{"compound": "dangling bond on a silicon atom with two nitrogen and one oxygen nearest neighbors, in the vicinity of the Si4O5N2/Si(001) interface", "system": "4.1 Å into the amorphous Si4O5N2 from interface 1, Fermi level at the VBM of Si, against H2 molecules", "method": "HSE", "remark": "one site in one model; not checked against measurements", "defect formation energy from the H-passivated site, charge state +1 [eV]": 0.81, "defect formation energy from the H-passivated site, charge state 0 [eV]": 0.70, "defect formation energy from the H-passivated site, charge state -1 [eV]": 2.01}
{"compound": "Si dangling bond (backed by two Si and one O) near the interface of SiO2 on Si(001) under 1.5% biaxial compression", "system": "0.8 Å into the Si from interface 2, Fermi level at the VBM of Si, against H2 molecules", "method": "HSE", "remark": "one site in one model; not checked against measurements", "defect formation energy from the H-passivated site, charge state +1 [eV]": 0.56, "defect formation energy from the H-passivated site, charge state 0 [eV]": 1.03, "defect formation energy from the H-passivated site, charge state -1 [eV]": 2.18}
{"compound": "an O dangling bond (backed by two Al) near the interface of amorphous Al2O3 on monolayer MoS2", "system": "1.7 Å into the amorphous Al2O3 from interface 1, Fermi level at the VBM of monolayer MoS2, against H2 molecules", "method": "HSE06+D3(BJ)", "remark": "one site in one model; not checked against measurements", "defect formation energy from the H-passivated site, charge state 0 [eV]": 3.30, "defect formation energy from the H-passivated site, charge state -1 [eV]": 3.44}
{"compound": "C dangling bond (backed by three Si, a C adatom over a second-layer C) near the interface of SiO2 on the polar faces of 4H-SiC", "system": "0.4 Å into the amorphous SiO2 from interface 1, the Si face, (0001), of 4H-SiC against SiO2, Fermi level at the VBM of 4H-SiC, against H2 molecules", "method": "HSE", "remark": "one site in one model; not checked against measurements", "defect formation energy from the H-passivated site, charge state +1 [eV]": -0.09, "defect formation energy from the H-passivated site, charge state 0 [eV]": 2.39, "defect formation energy from the H-passivated site, charge state -1 [eV]": 5.65}
{"compound": "SiO2/Si0.75Ge0.25(110) strained to Si", "system": "Si dangling bond (backed by three Si, a centre of the Pb family) near the interface, 0.8 Å into the Si0.75Ge0.25 from interface 2, Fermi level at the VBM of Si0.75Ge0.25, against H2 molecules", "method": "HISS", "remark": "one site in one model; not checked against measurements", "defect formation energy from the H-passivated site, charge state +1 [eV]": 1.14, "defect formation energy from the H-passivated site, charge state 0 [eV]": 1.16, "defect formation energy from the H-passivated site, charge state -1 [eV]": 2.33}
{"compound": "near-interface N dangling bond back-bonded to two Si for Si2N2O on Si(001)", "system": "4.6 Å into the amorphous Si2N2O from interface 1, Fermi level at the VBM of Si, against H2 molecules", "method": "HISS", "remark": "one site in one model; not checked against measurements", "defect formation energy from the H-passivated site, charge state 0 [eV]": 2.43, "defect formation energy from the H-passivated site, charge state -1 [eV]": 2.38}
{"compound": "twofold-coordinated O with a dangling bond (bonded to two Hf) near the a-HfO2/monolayer-WSe2 interface", "system": "1.5 Å into the amorphous HfO2 from interface 1, Fermi level at the VBM of monolayer WSe2, against H2 molecules", "method": "HSE06+D3(BJ)", "remark": "one site in one model; not checked against measurements", "defect formation energy from the H-passivated site, charge state -1 [eV]": 1.72}
{"compound": "O dangling bond backed by a single Al near the interface of amorphous Al2O3 deposited on monolayer WSe2", "system": "1.0 Å into the amorphous Al2O3 from interface 2, Fermi level at the VBM of monolayer WSe2, against H2 molecules", "method": "HISS", "remark": "one site in one model; not checked against measurements", "defect formation energy from the H-passivated site, charge state 0 [eV]": 2.99}
{"compound": "a Ga dangling bond (backed by three N) near the interface of SiO2 on the polar faces of Al0.25Ga0.75N", "system": "0.6 Å into the Al0.25Ga0.75N from interface 1, the metal face, (0001), of Al0.25Ga0.75N against SiO2, Fermi level at the VBM of Al0.25Ga0.75N, against H2 molecules", "method": "r²SCAN", "remark": "one site in one model; not checked against measurements", "defect formation energy from the H-passivated site, charge state +1 [eV]": -1.33, "defect formation energy from the H-passivated site, charge state 0 [eV]": 1.05, "defect formation energy from the H-passivated site, charge state -1 [eV]": 4.17}
{"compound": "dangling bond on an As atom bonded to two Ga atoms and one In atom close to the In0.5Ga0.5As(110)/Al2O3 interface", "system": "0.6 Å into the In0.5Ga0.5As from interface 1, the upper (110) face of In0.5Ga0.5As against Al2O3, Fermi level at the VBM of In0.5Ga0.5As, against H2 molecules", "method": "HISS", "remark": "one site in one model; the defect moves or rebonds away from this site; a charge may be bound only by the small cell; not checked against measurements", "defect formation energy from the H-passivated site, charge state 0 [eV]": -0.02}
{"compound": "a Si dangling bond (backed by three N) near the interface of SiO2 on Si3N4", "system": "6.8 Å into the amorphous Si3N4 from interface 1, Fermi level at the VBM of amorphous Si3N4, against H2 molecules", "method": "HSE", "remark": "one site in one model; not checked against measurements", "defect formation energy from the H-passivated site, charge state +1 [eV]": -2.15}
{"compound": "•N≡Si2Ga center near the Si3N4 interface with polar Al0.25Ga0.75N surfaces", "system": "1.1 Å into the amorphous Si3N4 from interface 1, the metal face, (0001), of Al0.25Ga0.75N against Si3N4, Fermi level at the VBM of Al0.25Ga0.75N, against H2 molecules", "method": "HISS", "remark": "one site in one model; not checked against measurements", "defect formation energy from the H-passivated site, charge state +1 [eV]": 0.24, "defect formation energy from the H-passivated site, charge state 0 [eV]": 2.06, "defect formation energy from the H-passivated site, charge state -1 [eV]": 4.20}
{"compound": "a Si dangling bond (backed by three Si) near the interface of HfO2 on Si(001)", "system": "0.6 Å into the Si from interface 1, the upper (001) face of Si against HfO2, Fermi level at the VBM of Si, against H2 molecules", "method": "HISS", "remark": "one site in one model; not checked against measurements", "defect formation energy from the H-passivated site, charge state 0 [eV]": 1.10, "defect formation energy from the H-passivated site, charge state -1 [eV]": 2.28}
{"compound": "near-interface Ge dangling bond backed by three Ge, HfO2 on Ge(001)", "system": "0.4 Å into the Ge from interface 1, the upper (001) face of Ge against HfO2, Fermi level at the VBM of Ge, against H2 molecules", "method": "HISS", "remark": "one site in one model; a nearby site is lower; a lower state of another sort isn't counted; not checked against measurements", "defect formation energy from the H-passivated site, charge state +1 [eV]": 0.73}
{"compound": "a Si dangling bond (backed by two Si and one O) near the interface of ZrO2/SiO2 on Si(001)", "system": "0.5 Å into the Si from interface 4, the lower (001) face of Si against SiO2, Fermi level at the VBM of Si, against H2 molecules", "method": "HISS", "remark": "one site in one model; not checked against measurements", "defect formation energy from the H-passivated site, charge state +1 [eV]": 1.07, "defect formation energy from the H-passivated site, charge state 0 [eV]": 1.44, "defect formation energy from the H-passivated site, charge state -1 [eV]": 2.89}
{"compound": "HfO2/SiO2/Si(110)", "system": "Si dangling bond (backed by three Si, a centre of the Pb family) near the interface, 0.8 Å into the Si from interface 1, the upper (110) face of Si against SiO2, Fermi level at the VBM of Si, against H2 molecules", "method": "HISS", "remark": "one site in one model; not checked against measurements", "defect formation energy from the H-passivated site, charge state +1 [eV]": 0.97, "defect formation energy from the H-passivated site, charge state 0 [eV]": 1.21, "defect formation energy from the H-passivated site, charge state -1 [eV]": 2.44}
{"compound": "a Ga dangling bond (backed by three N) near the interface of Al2O3 on Al0.25Ga0.75N(0001)", "system": "0.8 Å into the Al0.25Ga0.75N from interface 1, the Ga face, (0001), of Al0.25Ga0.75N against Al2O3, Fermi level at the VBM of Al0.25Ga0.75N, against H2 molecules", "method": "HSE", "remark": "one site in one model; not checked against measurements", "defect formation energy from the H-passivated site, charge state +1 [eV]": -2.04, "defect formation energy from the H-passivated site, charge state 0 [eV]": 0.96, "defect formation energy from the H-passivated site, charge state -1 [eV]": 4.38}
{"compound": "Ga dangling bond (two As and one O neighbours) near the interface of Al2O3 on Ga-terminated GaAs(001)", "system": "0.5 Å into the GaAs from interface 2, the lower cation-terminated (001) face of GaAs against Al2O3, Fermi level at the VBM of GaAs, against H2 molecules", "method": "HSE", "remark": "one site in one model; not checked against measurements", "defect formation energy from the H-passivated site, charge state +1 [eV]": 0.09, "defect formation energy from the H-passivated site, charge state 0 [eV]": 0.96, "defect formation energy from the H-passivated site, charge state -1 [eV]": 2.01}
{"compound": "threefold-coordinated Ge atom with one dangling bond and three Ge neighbours, near the interface between GeO2 and Ge(001) (model no. 2)", "system": "0.0 Å into the Ge from interface 2, Fermi level at the VBM of Ge, against H2 molecules", "method": "HISS", "remark": "one site in one model; not checked against measurements", "defect formation energy from the H-passivated site, charge state +1 [eV]": 1.20, "defect formation energy from the H-passivated site, charge state 0 [eV]": 0.90, "defect formation energy from the H-passivated site, charge state -1 [eV]": 1.16}
{"compound": "a Ge dangling bond (backed by three Ge) near the interface of Al2O3 on Ge(001)", "system": "0.3 Å into the Ge from interface 1, the upper (001) face of Ge against Al2O3, Fermi level at the VBM of Ge, against H2 molecules", "method": "HSE", "remark": "one site in one model; not checked against measurements", "defect formation energy from the H-passivated site, charge state -1 [eV]": 0.75}
{"compound": "Ge dangling bond (back-bonds to two Ge and one Si) near the interface of SiO2 on strain-relaxed Si0.25Ge0.75(001)", "system": "0.5 Å into the Si0.25Ge0.75 from interface 2, Fermi level at the VBM of Si0.25Ge0.75, against H2 molecules", "method": "HSE", "remark": "one site in one model; not checked against measurements", "defect formation energy from the H-passivated site, charge state +1 [eV]": 1.32, "defect formation energy from the H-passivated site, charge state 0 [eV]": 0.91, "defect formation energy from the H-passivated site, charge state -1 [eV]": 1.25}
{"compound": "an O dangling bond (backed by three Hf) near the interface of amorphous HfO2 on monolayer MoS2", "system": "1.5 Å into the amorphous HfO2 from interface 2, Fermi level at the VBM of monolayer MoS2, against H2 molecules", "method": "r²SCAN+rVV10", "remark": "one site in one model; the defect moves or rebonds away from this site; not checked against measurements", "defect formation energy from the H-passivated site, charge state +1 [eV]": 2.26}
{"compound": "an O dangling bond (backed by one Hf) near the interface of amorphous HfO2 on monolayer WS2", "system": "2.0 Å into the amorphous HfO2 from interface 1, Fermi level at the VBM of monolayer WS2, against H2 molecules", "method": "HISS", "remark": "one site in one model; not checked against measurements", "defect formation energy from the H-passivated site, charge state +1 [eV]": 2.52, "defect formation energy from the H-passivated site, charge state 0 [eV]": 3.06, "defect formation energy from the H-passivated site, charge state -1 [eV]": 3.61}
{"compound": "SiO2/Si0.5Ge0.5(001) strained to Si", "system": "Si dangling bond (backed by two Si and one Ge, a model of the Pb1 centre) near the interface, 1.0 Å into the Si0.5Ge0.5 from interface 1, Fermi level at the VBM of Si0.5Ge0.5, against H2 molecules", "method": "HSE", "remark": "one site in one model; not checked against measurements", "defect formation energy from the H-passivated site, charge state +1 [eV]": 1.41, "defect formation energy from the H-passivated site, charge state 0 [eV]": 1.06, "defect formation energy from the H-passivated site, charge state -1 [eV]": 1.56}
{"compound": "near-interface N dangling bond back-bonded to three Ga atoms in HfO2/GaN(0001)", "system": "1.2 Å into the GaN from interface 2, the N face, (000-1), of GaN against HfO2, Fermi level at the VBM of GaN, against H2 molecules", "method": "HISS", "remark": "one site in one model; not checked against measurements", "defect formation energy from the H-passivated site, charge state 0 [eV]": 2.47, "defect formation energy from the H-passivated site, charge state -1 [eV]": 3.68}
{"compound": "Si• with Ge, O and Si back bonds near the interface of HfO2/SiO2 on Si0.75Ge0.25(001) coherently strained to Si", "system": "0.6 Å into the Si0.75Ge0.25 from interface 1, the upper (001) face of Si0.75Ge0.25 against SiO2, Fermi level at the VBM of Si0.75Ge0.25, against H2 molecules", "method": "HSE", "remark": "one site in one model; not checked against measurements", "defect formation energy from the H-passivated site, charge state +1 [eV]": 0.98, "defect formation energy from the H-passivated site, charge state 0 [eV]": 1.24, "defect formation energy from the H-passivated site, charge state -1 [eV]": 2.38}
{"compound": "near-interface Si dangling bond backed by three Si, Al2O3 on Si(001)", "system": "0.9 Å into the Si from interface 1, the upper (001) face of Si against Al2O3, Fermi level at the VBM of Si, against H2 molecules", "method": "HSE", "remark": "one site in one model; not checked against measurements", "defect formation energy from the H-passivated site, charge state +1 [eV]": 0.84, "defect formation energy from the H-passivated site, charge state 0 [eV]": 0.89, "defect formation energy from the H-passivated site, charge state -1 [eV]": 1.48}
{"compound": "N-Ga3 dangling bond near the polar GaN/Si3N4 interfaces", "system": "1.0 Å into the GaN from interface 2, the N face, (000-1), of GaN against Si3N4, Fermi level at the VBM of GaN, against H2 molecules", "method": "HISS", "remark": "one site in one model; not checked against measurements", "defect formation energy from the H-passivated site, charge state 0 [eV]": 2.56, "defect formation energy from the H-passivated site, charge state -1 [eV]": 4.35}
{"compound": "O dangling bond backed by a single Si near the interface of amorphous SiO2 deposited on monolayer MoS2", "system": "0.5 Å into the amorphous SiO2 from interface 1, Fermi level at the VBM of monolayer MoS2, against H2 molecules", "method": "HSE06+D3(BJ)", "remark": "one site in one model; not checked against measurements", "defect formation energy from the H-passivated site, charge state -1 [eV]": 3.69}